First-principles data

hydroxylated (-111) face of monoclinic-phase ZrO2 bearing 4.5 bridging OH groups per square nanometer, surface O atom (bonded to H and Zr; accepting an H bond from O; 0.4 Å above the adsorbate-free surface's top heavy atom) beside intact adsorbed 1,3-dimethylimidazol-2-ylidene, surface concentration Γ = 0.75 nm⁻² | HSE06 ΔSCF on r²SCAN+rVV10 geometries (remark: its lab check passed, but had no case like this; a bond of the surface opens) | core-level O 1s binding energy (from the vacuum level of the adsorbate-free surface, calibrated to one measured line) 535.32 eV | core-level O 1s binding-energy shift (relative to the substrate's own line) 0.69 eV
HfZrO4 in No. 7, hafnium vacancy defect adjacent to tantalum on the hafnium site, chemically ordered alloy, most stable configuration at every charge state | HSE06 (remark: not checked against measurements) | transition level above the valence band top at a hydrostatic volume change of -1.5% (-1/-3) 1.845 eV | transition level above the valence band top at a hydrostatic volume change of +1.5% (-1/-3) 1.753 eV | transition level above the valence band top at -2% biaxial strain in the (001) plane (-1/-3) 1.939 eV | transition level above the valence band top at +2% biaxial strain in the (001) plane (-1/-3) 1.670 eV | transition level above the valence band top at -1% strain under uniaxial stress along [100] (-1/-3) 1.818 eV | transition level above the valence band top at +1% strain under uniaxial stress along [100] (-1/-3) 1.774 eV
amorphous ternary oxide containing indium and gallium in a mole ratio of 1 to 2, O atom (bonded to 1 In and 2 Ga; 3.92 Å from the defect) at an O vacancy holding two H (charge 0; as two H on metals; the missing O was bonded to 2 In and 1 Ga; nearest metals Ga at 1.9 Å, Ga at 2.7 Å, In at 2.9 Å, Ga at 3.2 Å and In at 3.3 Å) | r2SCAN (remark: such values missed their lab check; a learned potential made the glass; the sign means little, as η is near 1) | quadrupole coupling C_Q of ¹⁷O 2.67 MHz | field-gradient asymmetry η 0.92
amorphous ternary oxide containing indium and gallium in a mole ratio of 1 to 5, O atom (of a hydroxyl; neighbours Ga at 1.95 Å (which has 4 O), Ga at 2.24 Å (5 O), In at 2.24 Å (6 O); H at 0.995 Å; 0.99 Å from the defect) at interstitial H (charge +1; as a hydroxyl; nearest metals Ga at 2.4 Å, Ga at 2.5 Å, Ga at 2.6 Å, In at 2.8 Å and Ga at 2.8 Å) | r²SCAN with half a core hole (remark: such values missed their lab check; a learned potential made the glass) | shift of the onset of the O K-edge absorption (relative to the same atom without the defect) 2.04 eV | shift of the centroid of the O K-edge absorption (relative to the same atom without the defect) 1.59 eV
added yttrium atom in amorphous silicon oxycarbide with 9% C and no H, q = +1 e, averaged over the simulation cells | HSE06 on r²SCAN geometries (remark: not checked against measurements; the glass is a bond-switching model; charge or spin leaves the guest in some cells; an electronic state is unsure; a lower path may be missing) | barrier to migrate 10 Å from its lowest site 3.62 eV
a 6-atom Ti cluster on bare rutile TiO2(110) | r²SCAN+rVV10 (remark: depends on the slab's thickness; this method missed its lab check; reactions weren't searched for, so a lower one may exist) | energy of a form that breaks surface bonds, relative to the lowest intact form -2.44 eV
cubic InAl3P4 in No. 215, silicon in an interstitial position, alloy with an ordered atomic arrangement | DD-RSH-CAM (remark: a lower state may be missing; a charge may not be stable; this method missed its lab check) | lowest stable charge -2 e
orthorhombic HfO2 in No. 29, nitrogen on the oxygen site adjacent to nitrogen on the oxygen site, charge -1, spin 1/2, on the O site with 3 Hf at a mean 2.10 Å and the O site with 4 Hf at a mean 2.18 Å, about C1 symmetry, nucleus: N with 3 Hf at 2.10 to 2.17 Å, part of the defect and with the most spin | HSE06 (remark: this charge is never the stable one; the electron may be partly the host's own) | isotropic ¹⁴N hyperfine coupling a 19.5 MHz | axial ¹⁴N hyperfine coupling b (A∥ = a + 2b) 36.2 MHz | quadrupole coupling eQVzz/h of ¹⁴N 5.90 MHz | field-gradient asymmetry η 0.13 | net spin on the atom (in its Voronoi cell) 0.816 electrons | net s spin on the atom (in its PAW sphere) 0.017 electrons
cyclo[CCH2CHCHCHCH2CH2CH] on the Al/Cu-terminated θ-CuAl2(101) surface | rev-vdW-DF2 (remark: this method missed its lab check) | formation energy (against CH4(g) and H2(g)) 7.97 eV
gaseous Sn(allyl)Cl3, name: (allyl)trichlorotin | binary-encounter-Bethe (BEB) theory on Hartree-Fock orbitals with an ωB97M-V threshold (remark: this method missed its lab check) | peak total electron-impact ionization cross section 19.0 Å²
In-Ga-Zn oxide (amorphous, 4:1:1 metal atomic ratio), O atom (bonded to 3 In and 1 Zn; to 3 In without the defect; 2.82 Å from the defect) at interstitial H (charge -1; as H on metal; nearest metals Zn at 1.7 Å, In at 1.8 Å, Ga at 2.8 Å, In at 3.3 Å and In at 3.4 Å) | HSE06 on r²SCAN geometries (remark: such values missed their lab check; a learned potential made the glass; usually not the lowest form at this charge) | quadrupole coupling C_Q of ¹⁷O 3.01 MHz
α-cristobalite SiO2(101) slab bearing 4.9 single silanols (≡Si-OH) per square nanometer of surface, band of the O-H stretch of weakly hydrogen-bonded OH bonded to Si (the lower in wavenumber of 2 such; 2 modes per cell) at the reacting site after the step Zn-O-H* + HfCl4 → Zn-O-HfCl3* + HCl (earlier: ZnMe2 binds at O-H and loses Me as CH4, then H2O replaces the grafted group's Me with OH, releasing CH4), 1.6 nm² supercell | r²SCAN+rVV10 (remark: such values missed their lab check in r2SCAN+rVV10; the product may have lower forms) | harmonic wavenumber (intensity-weighted mean) 3700 cm-1 | harmonic wavenumber with D in place of H 2695 cm-1
amorphous ternary oxide containing gallium and zinc in a mole ratio of 1 to 1, Ga atom (neighbours O at 1.81, 1.85 and 1.86 Å; H at 1.80 Å; nearest metal Zn at 2.86 Å; 1.65 Å from the defect) at an O vacancy holding one H (charge 0; as H on metal; the missing O was bonded to 2 Ga and 1 Zn; nearest metals Ga at 1.7 Å, Ga at 1.9 Å, Zn at 2.3 Å, Zn at 3.0 Å and Zn at 3.3 Å) | HSE06 on r²SCAN geometries (remark: a learned potential made the glass; it may ionize in a larger cell; this form is never the stable one in HSE06) | net s spin on the atom (in its PAW sphere) 0.052 electrons | net p spin on the atom (in its PAW sphere) 0.055 electrons | net d spin on the atom (in its PAW sphere) 0.012 electrons
dissociation of adsorbed CH3CH2I into adsorbed C2H5 and I on C6H6-precovered Mo(110) (1.7 C6H6 per nm²), 1.75 nm² surface supercell | r²SCAN+rVV10//rev-vdW-DF2 (remark: the same calculation in rev-vdW-DF2 missed its lab check on clean surfaces' barriers; any barrier to entering the layer is left out; further bonds break past the saddle; the top lies below the separated reactants or products) | energy of the transition state relative to the gas-phase reactant -1.43 eV
bare TiN(100) + 1.4 H/nm², recoil ejection of TiH from the surface, single trajectory, recoil energy 8.95 eV, whole TiH group kicked along the outward surface normal, 5 Ti–N bonds to the surface, group's Ti atom 1.75 Å below the topmost atom, 0.71 nm² cell, 0 K | r²SCAN molecular dynamics | gain in potential energy (at 8.8 fs) 0.79 eV | gain in potential energy (at 19.3 fs) 2.71 eV | gain in potential energy (at 29.8 fs) 4.72 eV | gain in potential energy (at 43.3 fs) 5.97 eV | gain in potential energy (at 62.8 fs) 7.14 eV | gain in potential energy (at 88.3 fs) 7.81 eV
AlH(CH3) on NiAl(110) (Al/Ni termination) precovered by 1,4-diisopropyl-1,4-diazabutadiene at 1.2 per nm², 1.64 nm² cell, iPr-dad: 1,4-diisopropyl-1,4-diazabutadiene | r²SCAN+rVV10//rev-vdW-DF2 (remark: the same calculation in rev-vdW-DF2 missed its lab check on clean surfaces) | formation energy (against Al(s) and CH4(g)) -0.63 eV
cubic W in No. 229, Pd randomly substituted for W, 3.0 defects per 100 lattice sites | PBEsol | root-mean-square displacement of the atoms from their lattice sites 0.02 Å | largest principal strain against the perfect crystal at equal volume (in any cell, uncertain by up to 2 points) 0.1 %
near-interface N_O in an a-HfO2/a-InGaZn4O7 stack, a-HfO2 side, 5.5 Å from interface 2, site with 4 Hf nearest neighbors | HSE06 (remark: one site in one model; a metastable level; includes a wider rearrangement of the stack; not converged with the cell's size; this method missed its lab check) | transition level above valence band of amorphous InGaZn4O7 (+3/+2) 2.38 eV | transition level below conduction band of amorphous InGaZn4O7 (+3/+2) 0.09 eV | transition level above valence band of amorphous HfO2 (+3/+2) 2.24 eV | transition level below conduction band of amorphous HfO2 (+3/+2) 3.31 eV
amorphous In-Ga-Zn oxide (In:Ga:Zn = 2:1:1), hydroxyl's O at interstitial H (charge +1) | LAK with a full core hole on r²SCAN geometries (remark: such values missed their lab check; a learned potential made the glass; some sites aren't minima in HSE06; some sites include a lasting rearrangement of the glass) | centroid of the O K-edge absorption (over 528 to 548 eV, with 1 eV broadening, calibrated to ZnO's measured peak, mean over the 7 sites where it's bonded to 2 In and 1 Zn) 539.23 eV | centroid of the O K-edge absorption (over 528 to 548 eV, with 1 eV broadening, calibrated to ZnO's measured peak, mean over the 8 sites where it's bonded to 3 In) 539.17 eV | centroid of the O K-edge absorption (over 528 to 548 eV, with 1 eV broadening, calibrated to ZnO's measured peak, mean over the 4 sites where it's bonded to 1 In, 1 Ga and 1 Zn) 539.65 eV | centroid of the O K-edge absorption (over 528 to 548 eV, with 1 eV broadening, calibrated to ZnO's measured peak, mean over the 3 sites where it's bonded to 1 In and 2 Zn) 539.34 eV | shift of the onset of the O K-edge absorption (relative to the same atom without the defect, mean over 33 sites) 1.94 eV | shift of the onset of the O K-edge absorption (relative to the same atom without the defect, lowest of 33 sites) 1.07 eV
amorphous HfO2 film on amorphous In3GaZn2O8, In atom (bonded to 3 O at 2.15 to 2.45 Å; 1.6 Å from the defect's centre; 0.5 Å into the amorphous In3GaZn2O8 from the interface) at an O vacancy (charge 0; 0.7 Å into the amorphous In3GaZn2O8 from the interface) in a stack | PBEsol ΔSCF on HSE06 geometries (remark: atoms' shifts narrowly missed their lab check; one small model of the interface) | core-level In 3d binding-energy shift (relative to the mean line inside the amorphous In3GaZn2O8 without the defect) -0.15 eV | initial-state part of the In 3d shift (relative to the mean line inside the amorphous In3GaZn2O8 without the defect) 0.29 eV | final-state (screening) part of the In 3d shift (relative to the mean line inside the amorphous In3GaZn2O8 without the defect) -0.44 eV
α-Ga2O3, aluminum in an interstitial position, charge state +3, free-carrier scattering neglected, defect concentration 1 × 10²⁰ cm⁻³, directionally averaged | PBEsol (partly with r²SCAN force constants) + T-matrix and Boltzmann transport (remark: the same calculation in r2SCAN missed its lab check on dopants that give free carriers; the defect's scattering is probably a little low) | lattice thermal conductivity at 300 K (with only the defect's force-constant change, as if it had no mass) 11.4 W/(m K)
corundum (Al2O3), fluorine on the oxygen site adjacent to fluorine on the oxygen site, charge +1, spin 1/2, about C2 symmetry, nucleus: O with 4 Al at 1.80 to 1.99 Å, 1.8 Å from the atom with the most spin, mean of 2 alike, the lower in isotropic coupling's size of 2 such | HSE06 (remark: this charge is never the stable one) | net p spin on the atom (in its PAW sphere) 0.003 electrons
gaseous HfCl3(OPh), name: trichloro(phenoxo)hafnium | G0W0@ωB97X-D3(BJ)//ωB97X-D3(BJ) (remark: not checked against measurements) | binding energy of occupied level 7 (counted from the highest, with levels of like energy grouped) 12.6 eV | binding energy of occupied level 8 (counted from the highest, with levels of like energy grouped) 12.7 eV | binding energy of occupied level 9 (counted from the highest, with levels of like energy grouped) 13.1 eV | binding energy of occupied level 10 (counted from the highest, with levels of like energy grouped) 13.2 eV | binding energy of occupied level 11 (counted from the highest, with levels of like energy grouped) 13.4 eV | binding energy of occupied level 12 (counted from the highest, with levels of like energy grouped) 13.8 eV
bilayer ZnI2 with CdI2-type layers stacked antiparallel in AbC AcB order, stacking written from the bottom layer up, anion sites capitalized | optB86b-vdW (remark: not checked against measurements; sensitive to the choice of valence shells) | interlayer spacing between the facing atomic planes 3.493 Å